DFT results

Crystal & Symmetry & Case & Method & Result \\
\hline
MoPt & Pmma & (100) surface, 9.0 Å film & DFT (PBE) & calculated band-gap energy 0.0 eV \\
ZrTiSi2 & Pmn21 & (100) surface, 5.6 Å film & DFT (PBEsol) & specific surface energy 2.1 J/m² \\